DFT results

Within r2SCAN, Ge substituting for Sb (site 3 of 3) in Ga7As2Sb5 (space group I-4m2) (1 in 10) is found to have an energy of substitution of 0.68 eV.